Simulation summary

* F2 O3 Se1 Zr1 (No. 62): a learned potential, harmonic, on a structure that the potential relaxed and DFT didn't lowest Γ-point optical phonon frequency from a machine-learned potential (negative if imaginary) 40 cm⁻¹, ω_max(Γ) (MLIP, no LO-TO splitting) 942 cm⁻¹, lowest phonon frequency at cell-doubling wavevectors from a machine-learning potential (negative if imaginary) 21 cm⁻¹, imaginary soft-mode frequency from an ML potential (most negative value, 0 if none) 0 cm⁻¹, upper limit of the phonon spectrum predicted by an ML potential 951 cm⁻¹, ⟨ωph⟩ (ML potential) 357 cm⁻¹
* Ca1 H6 Mo2 (No. 139), element: H: PET-MAD, harmonic (on a structure that the potential relaxed and DFT didn't) lowest Γ-point optical phonon frequency from a machine-learned potential (negative if imaginary) 157 cm⁻¹, ω_max(Γ) (MLIP, no LO-TO splitting) 1407 cm⁻¹, lowest phonon frequency at cell-doubling wavevectors from a machine-learning potential (negative if imaginary) 63 cm⁻¹, imaginary soft-mode frequency from an ML potential (most negative value, 0 if none) 0 cm⁻¹, upper limit of the phonon spectrum predicted by an ML potential 1417 cm⁻¹, ⟨ωph⟩ (ML potential) 847 cm⁻¹